CaH2O2, atomically thin sheet, isotropic in-plane strain of +1.5% by r2SCAN meta-GGA => theoretical direct band gap 4.442 eV